low-density a-InGaZnO₄ model with ρ = 5.24 g·cm⁻³, Zn atom (bonded to 4 O; 3.96 Å from the defect) at an O vacancy holding one H (charge +1; as H on metal; the missing O was bonded to 2 Ga and 1 Zn; nearest metals Ga at 1.7 Å, Zn at 1.8 Å, Ga at 2.8 Å, Zn at 3.4 Å and Ga at 3.7 Å) by HSE06 on r²SCAN geometries (remark: such values missed their lab check; a learned potential made the glass; the structure isn't a minimum in HSE06; includes a lasting rearrangement of the glass) -> ⁶⁷Zn quadrupole coupling constant (C_Q) 22.3 MHz